| Crystal | Case | Method | Remark | Result |
|---|---|---|---|---|
| bare a-InGaZnO4 | surface Ga atom (bonded to 3 O, and to N of the adsorbate; 1.9 Å below the adsorbate-free surface's top heavy atom) beside reacted ZrCp(NMe2)3 (split into C9H17N2Zr (on O and Zn) and C2H6N (on Ga)), adsorbed at an areal density of 0.86/nm² | r2SCAN+rVV10 | one small patch, and a learned potential made the glass; other products may be lower | shortest Ga–O bond 1.83 Å; largest bond length d(Ga–O) 1.88 Å; Ga–N bond length to the adsorbate 1.86 Å |
| α-cristobalite SiO2(101) with 2.4 OSiMe3 and 2.4 OH per nm² | recoil ejection of H from the surface, outermost H atom with 1 H-C bond to the surface, recoil along the outward surface normal, 1.63 nm² cell, 0 K | r2SCAN molecular dynamics | not checked against measurements | outward kinetic energy of the emitted hydrogen atom far from the surface, estimated for a recoil of 5.152 eV 0.20 eV; outward kinetic energy of the emitted hydrogen atom far from the surface, estimated for a recoil of 7.01 eV 2.09 eV |